DFT results

sinoite (disilicon dinitride oxide), silicon–oxygen divacancy, charge -3, spin 1/2, about C1 symmetry, nucleus: N with 2 Si at 1.61 to 1.62 Å, 3.77 Å from the atom with the most spin; HSE; l = 1 component of the spin population in the atom's PAW sphere: 0.005 electrons